Relaxed structures from a DFT study of an N vacancy near the interface of pseudomorphic Al0.5Ga0.5N on GaN(0001)

They can include metastable forms and reference structures, such as a clean host or a free molecule. Learned potentials proposed many of the starting structures, and made any amorphous part.

A periodic cell (Al80Ga240N319, net moment 1 μB), relaxed in HSE06:
639
Lattice="12.7344 11.0283 0 -12.7344 11.0283 0 0 0 25.6158" pbc="T T T"
N -0.003 1.834 0.732
N -4.781 4.59 0.681
N -1.595 4.593 0.728
N 1.578 4.594 0.695
N 4.772 4.593 0.718
N -6.371 7.346 0.682
N -0.004 7.349 0.68
N 3.188 7.346 0.709
N 6.356 7.344 0.663
N -3.184 7.351 0.726
N -11.146 10.101 0.731
N -7.964 10.1 0.684
N -4.777 10.107 0.726
N -1.596 10.106 0.68
N 1.592 10.106 0.722
N 4.77 10.105 0.676
N 7.956 10.106 0.724
N 11.136 10.103 0.682
N -9.558 12.849 0.7
N -6.371 12.863 0.725
N -3.19 12.861 0.679
N -0.001 12.863 0.724
N 3.179 12.862 0.679
N 6.366 12.864 0.724
N 9.545 12.861 0.682
N -4.784 15.618 0.675
N -1.595 15.62 0.724
N 1.586 15.618 0.68
N 4.774 15.621 0.725
N -3.188 18.377 0.723
N -0.007 18.373 0.682
N 3.182 18.376 0.727
Ga -3.193 3.67 1.335
Ga 3.171 3.667 1.329
Ga -4.782 6.427 1.335
Ga -1.589 6.433 1.348
Ga 1.585 6.429 1.333
Ga 4.776 6.429 1.344
Ga -6.374 9.182 1.336
Ga -3.181 9.19 1.347
Ga -0.008 9.185 1.332
Ga 3.187 9.186 1.34
Ga 6.357 9.181 1.326
Ga 9.551 9.189 1.347
Ga -7.966 11.935 1.342
Ga -4.774 11.947 1.348
Ga -1.6 11.941 1.333
Ga 1.594 11.946 1.345
Ga 4.767 11.941 1.332
Ga 7.96 11.946 1.347
Ga 11.132 11.94 1.336
Ga -6.369 14.704 1.345
Ga -3.194 14.698 1.332
Ga 0.001 14.703 1.346
Ga 3.175 14.698 1.333
Ga 6.369 14.704 1.347
Ga -4.788 17.455 1.327
Ga -1.592 17.459 1.347
Ga 1.583 17.454 1.335
Ga 4.778 17.46 1.348
Ga -0.011 20.209 1.337
Ga -0.003 3.675 1.355
Ga -9.55 9.187 1.351
Ga -11.146 11.94 1.357
N -3.189 3.672 3.296
N -0.003 3.674 3.309
N 3.179 3.672 3.293
N -4.779 6.429 3.296
N -1.592 6.432 3.304
N 1.589 6.432 3.294
N 4.774 6.431 3.299
N -9.552 9.188 3.306
N -6.371 9.186 3.297
N -3.184 9.189 3.303
N -0.004 9.188 3.293
N 3.183 9.187 3.297
N 6.362 9.184 3.288
N 9.549 9.188 3.302
N -11.146 11.943 3.311
N -7.962 11.942 3.301
N -4.777 11.946 3.303
N -1.597 11.944 3.294
N 1.591 11.946 3.301
N 4.771 11.943 3.293
N 7.957 11.945 3.302
N 11.136 11.943 3.297
N -6.369 14.702 3.3
N -3.19 14.701 3.293
N -0.002 14.703 3.302
N 3.179 14.701 3.294
N 6.366 14.703 3.303
N -4.782 17.458 3.289
N -1.594 17.459 3.302
N 1.587 17.457 3.296
N 4.775 17.46 3.304
N -0.006 20.213 3.297
Ga -0.006 1.834 3.935
Ga -4.777 4.593 3.935
Ga -1.597 4.593 3.933
Ga 1.59 4.594 3.932
Ga 4.77 4.591 3.929
Ga -6.368 7.35 3.935
Ga -3.187 7.35 3.931
Ga 3.181 7.35 3.93
Ga 6.364 7.35 3.932
Ga -0.001 7.351 3.934
Ga -11.147 10.104 3.935
Ga -7.96 10.105 3.938
Ga -4.779 10.106 3.932
Ga -1.593 10.108 3.934
Ga 1.589 10.106 3.928
Ga 4.774 10.106 3.93
Ga 7.954 10.105 3.928
Ga 11.14 10.106 3.935
Ga -9.553 12.864 3.934
Ga -6.37 12.863 3.932
Ga -3.186 12.865 3.933
Ga -0.004 12.863 3.93
Ga 3.182 12.864 3.933
Ga 6.363 12.863 3.93
Ga 9.548 12.864 3.935
Ga -4.779 15.622 3.932
Ga -1.596 15.62 3.93
Ga 1.59 15.621 3.934
Ga 4.772 15.62 3.931
Ga -3.189 18.377 3.929
Ga -0.003 18.377 3.935
Ga 3.18 18.376 3.933
N -0.003 1.836 5.894
N -4.777 4.594 5.893
N -1.595 4.594 5.892
N 1.59 4.594 5.891
N 4.773 4.594 5.889
N -6.369 7.351 5.894
N -3.186 7.351 5.891
N -0.002 7.351 5.892
N 3.182 7.351 5.889
N 6.365 7.351 5.889
N -11.145 10.107 5.894
N -7.961 10.107 5.895
N -4.778 10.108 5.891
N -1.594 10.108 5.892
N 1.59 10.108 5.888
N 4.774 10.108 5.888
N 7.956 10.108 5.888
N 11.14 10.108 5.893
N -9.553 12.865 5.893
N -6.369 12.865 5.891
N -3.186 12.865 5.891
N -0.003 12.865 5.889
N 3.182 12.865 5.891
N 6.365 12.865 5.889
N 9.549 12.865 5.893
N -4.778 15.622 5.89
N -1.595 15.622 5.889
N 1.59 15.622 5.892
N 4.773 15.622 5.891
N -3.187 18.378 5.888
N -0.002 18.379 5.893
N 3.181 18.378 5.892
Ga -3.186 3.675 6.526
Ga -0.002 3.675 6.525
Ga 3.182 3.675 6.524
Ga -4.777 6.432 6.526
Ga -1.594 6.432 6.525
Ga 1.59 6.432 6.524
Ga 4.773 6.432 6.524
Ga -9.553 9.188 6.527
Ga -6.369 9.189 6.527
Ga -3.186 9.189 6.525
Ga -0.001 9.19 6.524
Ga 3.181 9.189 6.523
Ga 6.365 9.189 6.523
Ga 9.548 9.188 6.524
Ga -11.145 11.946 6.526
Ga -7.961 11.946 6.526
Ga -4.778 11.946 6.525
Ga -1.594 11.947 6.524
Ga 1.589 11.946 6.523
Ga 4.774 11.946 6.523
Ga 7.956 11.946 6.524
Ga 11.14 11.946 6.527
Ga -6.37 14.703 6.524
Ga -3.186 14.703 6.524
Ga -0.003 14.703 6.524
Ga 3.182 14.703 6.525
Ga 6.365 14.703 6.525
Ga -4.778 17.46 6.524
Ga -1.595 17.46 6.524
Ga 1.59 17.46 6.526
Ga 4.773 17.46 6.526
Ga -0.002 20.217 6.527
N -3.184 3.677 8.484
N -0.001 3.676 8.486
N 3.183 3.677 8.482
N -4.776 6.434 8.484
N -1.593 6.433 8.486
N 1.591 6.434 8.482
N 4.774 6.433 8.483
N -9.552 9.19 8.487
N -6.368 9.191 8.484
N -3.185 9.19 8.485
N -0.001 9.191 8.482
N 3.182 9.191 8.483
N 6.366 9.191 8.48
N 9.549 9.19 8.484
N -11.144 11.947 8.486
N -7.96 11.948 8.483
N -4.777 11.947 8.485
N -1.593 11.948 8.482
N 1.59 11.948 8.483
N 4.774 11.948 8.481
N 7.958 11.948 8.484
N 11.142 11.948 8.484
N -6.369 14.704 8.484
N -3.185 14.705 8.482
N -0.002 14.705 8.484
N 3.182 14.705 8.482
N 6.366 14.705 8.485
N -4.777 17.462 8.481
N -1.594 17.461 8.484
N 1.591 17.462 8.483
N 4.774 17.462 8.486
N -0.001 20.219 8.484
Ga -0.002 1.838 9.12
Ga -4.775 4.596 9.117
Ga -1.593 4.595 9.12
Ga 1.592 4.596 9.116
Ga 4.773 4.595 9.118
Ga -6.367 7.353 9.117
Ga -3.186 7.352 9.12
Ga 0 7.353 9.116
Ga 3.181 7.352 9.117
Ga 6.367 7.353 9.114
Ga -11.145 10.109 9.12
Ga -7.959 10.111 9.118
Ga -4.778 10.109 9.12
Ga -1.592 10.11 9.116
Ga 1.589 10.109 9.117
Ga 4.775 10.111 9.113
Ga 7.957 10.109 9.117
Ga 11.142 10.11 9.117
Ga -9.551 12.867 9.117
Ga -6.37 12.866 9.119
Ga -3.184 12.867 9.116
Ga -0.003 12.866 9.118
Ga 3.183 12.867 9.114
Ga 6.365 12.866 9.118
Ga 9.551 12.868 9.117
Ga -4.776 15.624 9.115
Ga -1.595 15.623 9.118
Ga 1.591 15.624 9.116
Ga 4.773 15.623 9.119
Ga -3.186 18.38 9.117
Ga 0 18.381 9.116
Ga 3.181 18.38 9.12
N -0.002 1.839 11.081
N -4.773 4.598 11.074
N -1.593 4.595 11.08
N 1.594 4.598 11.072
N 4.772 4.596 11.078
N -6.366 7.355 11.074
N -3.186 7.352 11.08
N 0.001 7.355 11.073
N 3.18 7.353 11.077
N 6.369 7.356 11.071
N -11.145 10.111 11.081
N -7.957 10.113 11.075
N -4.779 10.11 11.08
N -1.591 10.112 11.073
N 1.588 10.11 11.077
N 4.777 10.113 11.07
N 7.957 10.111 11.077
N 11.145 10.113 11.074
N -9.549 12.87 11.074
N -6.371 12.866 11.079
N -3.183 12.869 11.074
N -0.004 12.867 11.078
N 3.185 12.87 11.072
N 6.365 12.867 11.078
N 9.553 12.87 11.074
N -4.774 15.626 11.072
N -1.595 15.624 11.079
N 1.593 15.626 11.073
N 4.772 15.624 11.079
N -3.186 18.381 11.077
N 0.002 18.384 11.074
N 3.18 18.381 11.08
Ga -3.185 3.677 11.718
Ga 0.003 3.68 11.709
Ga 3.181 3.677 11.717
Ga -4.778 6.434 11.717
Ga -1.59 6.436 11.707
Ga 1.588 6.433 11.716
Ga 4.777 6.437 11.703
Ga -9.55 9.193 11.707
Ga -6.37 9.191 11.718
Ga -3.183 9.193 11.706
Ga -0.003 9.191 11.716
Ga 3.184 9.195 11.702
Ga 6.365 9.193 11.712
Ga 9.553 9.194 11.704
Ga -7.962 11.949 11.72
Ga -1.595 11.948 11.716
Ga 4.773 11.949 11.714
Ga 11.141 11.949 11.717
Ga -11.14 11.951 11.709
Ga -4.775 11.95 11.707
Ga 1.592 11.951 11.704
Ga 7.961 11.951 11.704
Ga -6.366 14.707 11.705
Ga -3.187 14.705 11.716
Ga 0.001 14.707 11.705
Ga 3.18 14.705 11.716
Ga 6.369 14.708 11.706
Ga -4.777 17.462 11.713
Ga -1.59 17.464 11.705
Ga 1.589 17.462 11.717
Ga 4.777 17.464 11.706
Ga -0.002 20.22 11.717
N -3.211 3.663 13.685
N 0.035 3.698 13.664
N 3.156 3.663 13.683
N -4.805 6.419 13.685
N 1.561 6.417 13.683
N -1.56 6.453 13.662
N 4.807 6.457 13.657
N -9.52 9.211 13.662
N -6.397 9.176 13.685
N -3.153 9.211 13.661
N -0.03 9.176 13.683
N 3.214 9.215 13.655
N 6.339 9.18 13.678
N 9.583 9.212 13.659
N -7.989 11.935 13.688
N -1.623 11.933 13.684
N 4.746 11.935 13.681
N 11.115 11.934 13.685
N -11.108 11.971 13.665
N -4.746 11.968 13.662
N 1.622 11.97 13.659
N 7.992 11.971 13.659
N -6.336 14.726 13.659
N -3.214 14.69 13.684
N 0.03 14.726 13.66
N 3.153 14.691 13.684
N 6.399 14.726 13.66
N -4.803 17.447 13.68
N 1.562 17.447 13.684
N -1.56 17.482 13.66
N 4.806 17.482 13.661
N -0.028 20.205 13.685
Ga 0.005 1.844 14.283
Al -4.774 4.598 14.266
Ga -1.585 4.599 14.282
Al 1.597 4.597 14.273
Ga 4.779 4.602 14.276
Al -6.368 7.354 14.266
Ga -3.18 7.356 14.28
Al 0 7.354 14.266
Ga 3.183 7.36 14.271
Al 6.37 7.359 14.256
Ga -11.138 10.116 14.281
Al -7.96 10.113 14.267
Ga -4.773 10.114 14.28
Al -1.593 10.111 14.265
Ga 1.593 10.115 14.276
Al 4.775 10.114 14.26
Ga 7.964 10.116 14.276
Al 11.143 10.113 14.266
Al -9.55 12.874 14.274
Ga -6.365 12.873 14.282
Al -3.185 12.869 14.266
Ga 0.001 12.871 14.278
Al 3.182 12.87 14.264
Ga 6.371 12.872 14.277
Al 9.553 12.87 14.266
Al -4.777 15.626 14.265
Ga -1.59 15.628 14.279
Al 1.59 15.626 14.265
Ga 4.779 15.628 14.278
Ga -3.18 18.386 14.277
Al 0 18.384 14.265
Ga 3.187 18.385 14.279
N 6.345 7.346 16.148
N 0.033 1.861 16.241
N -4.803 4.58 16.163
N -1.554 4.614 16.241
N 1.574 4.578 16.172
N 4.81 4.626 16.23
N -6.398 7.336 16.163
N -0.03 7.337 16.162
N -3.152 7.371 16.238
N 3.207 7.38 16.225
N -11.111 10.133 16.239
N -7.991 10.094 16.163
N -4.747 10.13 16.238
N -1.624 10.094 16.162
N 1.618 10.133 16.234
N 4.744 10.098 16.156
N 7.992 10.134 16.233
N 11.114 10.096 16.162
N -9.578 12.863 16.173
N -6.339 12.891 16.241
N -3.217 12.853 16.163
N 0.027 12.888 16.236
N 3.151 12.853 16.16
N 6.398 12.888 16.235
N 9.523 12.853 16.162
N -4.81 15.61 16.163
N -1.565 15.644 16.238
N 1.559 15.608 16.162
N 4.806 15.643 16.237
N -3.152 18.403 16.235
N -0.031 18.366 16.162
N 3.213 18.4 16.238
Ga -3.186 3.676 16.807
Al 0.018 3.684 16.811
Ga 3.198 3.688 16.837
Ga -4.782 6.431 16.806
Al -1.583 6.439 16.803
Ga 1.586 6.43 16.806
Al 4.783 6.455 16.775
Al -9.545 9.197 16.803
Ga -6.376 9.188 16.806
Al -3.178 9.196 16.801
Ga -0.008 9.188 16.804
Al 3.189 9.203 16.793
Ga 6.361 9.195 16.798
Al 9.559 9.199 16.799
Ga -7.968 11.946 16.808
Ga -1.602 11.946 16.805
Ga 4.768 11.949 16.802
Ga 11.138 11.948 16.807
Al -11.132 11.959 16.806
Al -4.771 11.955 16.801
Al 1.596 11.956 16.799
Al 7.968 11.958 16.799
Al -6.369 14.719 16.807
Ga -3.197 14.704 16.808
Al 0.003 14.712 16.8
Ga 3.175 14.704 16.804
Al 6.375 14.712 16.8
Ga -4.783 17.462 16.8
Al -1.586 17.469 16.8
Ga 1.583 17.46 16.805
Al 4.782 17.468 16.801
Ga -0.006 20.219 16.806
N 4.814 6.52 18.649
N 0.056 3.701 18.707
N -1.553 6.455 18.698
N -9.517 9.211 18.697
N -3.149 9.211 18.696
N 3.214 9.229 18.688
N 9.588 9.215 18.694
N -11.101 11.975 18.698
N -4.743 11.968 18.695
N 1.623 11.975 18.694
N 7.999 11.978 18.693
N -6.337 14.73 18.703
N 0.031 14.728 18.696
N 6.405 14.729 18.695
N -1.558 17.484 18.695
N 4.81 17.483 18.696
N -3.205 3.664 18.767
N 3.2 3.684 18.806
N -4.804 6.417 18.765
N 1.566 6.417 18.767
N -6.398 9.172 18.765
N -0.031 9.174 18.765
N 6.344 9.194 18.757
N -7.99 11.927 18.766
N -1.626 11.932 18.765
N 4.745 11.939 18.762
N 11.117 11.934 18.767
N -3.221 14.692 18.77
N 3.151 14.691 18.764
N -4.806 17.449 18.762
N 1.56 17.445 18.765
N -0.029 20.204 18.765
Ga 0.017 1.846 19.34
Al -4.775 4.594 19.334
Ga -1.569 4.602 19.337
Al -6.371 7.349 19.334
Al 0 7.349 19.334
Ga -3.172 7.357 19.334
Ga 3.191 7.374 19.308
Al 6.368 7.372 19.313
Ga -11.131 10.12 19.337
Al -7.965 10.105 19.336
Ga -4.768 10.114 19.333
Al -1.598 10.107 19.332
Ga 1.597 10.123 19.33
Al 4.771 10.117 19.325
Ga 7.974 10.127 19.33
Al 11.14 10.11 19.333
Al -9.546 12.873 19.346
Ga -6.365 12.874 19.322
Al -3.193 12.866 19.332
Ga 0.005 12.875 19.332
Al 3.177 12.868 19.331
Ga 6.378 12.877 19.332
Al 9.552 12.869 19.334
Al -4.793 15.625 19.336
Ga -1.588 15.631 19.333
Al 1.584 15.623 19.332
Ga 4.785 15.631 19.333
Ga -3.174 18.39 19.33
Al -0.006 18.38 19.333
Ga 3.192 18.386 19.334
Al 1.618 4.593 19.356
Ga 4.833 4.698 19.439
N -4.805 4.574 21.227
N 1.6 4.556 21.249
N -6.401 7.327 21.227
N -0.026 7.326 21.228
N 6.353 7.367 21.211
N -7.994 10.076 21.229
N -1.626 10.086 21.226
N 4.74 10.096 21.22
N 11.106 10.087 21.227
N -9.605 12.795 21.229
N -3.224 12.843 21.226
N 3.146 12.848 21.224
N 9.519 12.85 21.227
N -4.847 15.594 21.234
N 1.552 15.601 21.226
N -0.04 18.353 21.225
N 0.03 1.849 21.301
N -1.546 4.61 21.299
N -3.148 7.366 21.296
N 3.211 7.375 21.275
N -11.12 10.111 21.298
N -4.745 10.121 21.295
N 1.621 10.129 21.292
N 7.997 10.139 21.292
N -6.346 12.865 21.286
N 0.026 12.883 21.295
N 6.398 12.886 21.294
N -1.573 15.638 21.296
N 4.806 15.639 21.295
N -3.157 18.395 21.293
N 3.212 18.392 21.296
Al 4.795 6.491 21.795
Ga 3.253 3.617 21.914
Ga -3.185 3.672 21.864
Al 0.026 3.672 21.872
Ga -4.783 6.425 21.864
Al -1.58 6.432 21.866
Ga 1.591 6.409 21.864
Al -9.549 9.186 21.867
Ga -6.378 9.178 21.864
Al -3.177 9.189 21.864
Ga -0.008 9.18 21.861
Al 3.188 9.202 21.857
Ga 6.364 9.211 21.86
Al 9.555 9.193 21.863
Al -11.15 11.931 21.874
Ga -7.983 11.927 21.869
Al -4.77 11.94 21.863
Ga -1.604 11.939 21.862
Ga 4.764 11.948 21.86
Ga 11.131 11.94 21.866
Al 1.594 11.952 21.863
Al 7.968 11.958 21.865
Al -6.384 14.658 21.875
Ga -3.205 14.693 21.864
Al -0.001 14.706 21.864
Ga 3.171 14.699 21.862
Al 6.374 14.708 21.864
Ga -4.789 17.456 21.858
Al -1.591 17.461 21.864
Ga 1.579 17.453 21.863
Al 4.78 17.462 21.865
Ga -0.015 20.204 21.864
N 4.811 6.422 23.696
N -3.22 3.654 23.823
N 0.026 3.69 23.767
N -4.81 6.411 23.823
N 1.556 6.406 23.823
N -1.557 6.451 23.762
N -9.52 9.203 23.763
N -6.403 9.165 23.824
N -3.15 9.208 23.76
N -0.035 9.168 23.82
N 3.22 9.202 23.752
N 6.329 9.166 23.817
N 9.581 9.207 23.759
N -8.001 11.918 23.829
N -1.63 11.925 23.821
N 4.739 11.925 23.819
N 11.104 11.923 23.825
N -11.118 11.951 23.77
N -4.747 11.965 23.758
N 1.625 11.964 23.759
N 7.991 11.965 23.76
N -6.342 14.722 23.756
N -3.225 14.681 23.821
N 0.03 14.721 23.759
N 3.147 14.682 23.821
N 6.4 14.723 23.76
N -4.811 17.438 23.814
N 1.554 17.437 23.823
N -1.562 17.477 23.759
N 4.809 17.478 23.761
N -0.041 20.19 23.824
N 3.115 3.628 23.89
Ga 0.001 1.835 24.395
Al -4.781 4.59 24.398
Ga -1.591 4.594 24.391
Al 1.571 4.585 24.412
Ga 4.756 4.576 24.378
Al -6.372 7.345 24.398
Al -0.004 7.347 24.397
Ga 3.188 7.342 24.37
Al 6.359 7.34 24.377
Ga -3.179 7.352 24.389
Ga -11.145 10.099 24.394
Al -7.966 10.097 24.401
Ga -4.773 10.107 24.389
Al -1.597 10.104 24.396
Ga 1.596 10.108 24.386
Al 4.769 10.105 24.393
Ga 7.962 10.11 24.388
Al 11.135 10.103 24.398
Al -9.569 12.84 24.421
Ga -6.373 12.856 24.392
Al -3.193 12.86 24.397
Ga 0.002 12.866 24.388
Al 3.177 12.862 24.396
Ga 6.37 12.868 24.388
Al 9.544 12.862 24.399
Al -4.783 15.62 24.393
Ga -1.591 15.622 24.388
Al 1.584 15.617 24.397
Ga 4.778 15.623 24.389
Ga -3.181 18.381 24.387
Al -0.009 18.372 24.399
Ga 3.186 18.377 24.39
